Simulation summary

compound; case; method; remark; apparent activation barrier, referenced to the gas-phase reactant [eV]
the reaction Rh(MeCp)(chd)* → Rh(cyclo[CH2CHCHCHCHCH])(MeCp)* + H* on Rh(111) precovered with 1.3 (MeCp) per nm²; 1.57 nm² cell, chd: 1,3-cyclohexadiene; rev-vdW-DF2; "this method missed its lab check on clean surfaces' barriers; any barrier to entering the layer is left out"; -0.36